Compound, Space group, Functional, Result
Al8Rh2Ti, Immm, LDA, density of states within about 0.4 eV of the Fermi level 0.354 states/eV per atom
AlScGaN2P, Cm, PBEsol, volume 14.9 Å³ per atom